| crystal | symmetry | system | functional | remark | result |
|---|---|---|---|---|---|
| Li₂SrBaS₂F₂ | P4mm | - | SevenNet-0 (machine-learned potential) | - | lowest optical phonon at the zone centre (negative if imaginary) 77.96 cm⁻¹ |
| HfN | P6₃/mmc | [0001] axis strained uniaxially by -0.75% | GGA-PBEsol | - | density of states within about 0.2 eV of the Fermi level 0.249 states/eV per atom; energy relative to the unstrained cell 1.167 meV/atom; uniaxial stress, positive in tension -4.108 GPa |
| Ti₄SrBa₅O₁₄ | Amm2 | [001] axis strained uniaxially by -0.5% | r²SCAN | - | energy relative to the unstrained cell 0.277 meV/atom; uniaxial stress, positive in tension -0.927 GPa |
| Pt₄Co | I4/mmm | (001) in-plane biaxial strain of +0.8% | GGA-PBEsol | - | lattice constant a 2.743 Å; lattice constant c 18.98 Å; density 19.53 g/cm³; mean distance to the nearest neighbour 2.656 Å; shortest distance from Co to its first shell of neighbours 2.599 Å; longest distance from Co to its first shell of neighbours 2.743 Å |
| Ir₆CrTi | P6̄m2 | - | rev-vdW-DF2 | doubtful: it includes the strain energy of another functional's geometry | energy of formation -0.46 eV per atom |
| OsK₂O₂F₄ | C2/m | - | MACE-MPA-0 (machine-learned potential) | - | lowest optical phonon at the zone centre (negative if imaginary) 43.35 cm⁻¹ |
| L21 SnCuNi₂ | - | sheared by +3% between the [110] and [001] axes | v2-sregTM | - | density of states within about 0.2 eV of the Fermi level 0.537 states/eV per atom; mean Fermi velocity 6.221 10⁵ m/s |
| HgGa4As4Se | R3m | - | r²SCAN | - | hole mass (harmonic mean over directions) 0.096 m_e |
| Al₆N₅P | R3 | - | GGA-PBEsol | - | transverse speed of sound in a polycrystal 5.480 km/s; elastic Debye temperature 797.6 K |
| IrCaNaH₆ | P4₂/mmc | - | LDA | - | volume 9.7 Å³ per atom |
| ZnMg₂S₂Se | I4mm | - | LDA | - | hole mass (harmonic mean over directions) 0.534 m_e |
| Sn₂FeMn₃F₁₂ | C2 | - | SCAN+rVV10 | - | largest spin moment on one atom 4.602 μB |